Simulation summary

La₂NiSn (R3m)
functional: PET-OMat-S (machine-learned potential)
remark: without LO-TO splitting
top zone-centre optical mode: 182 cm^-1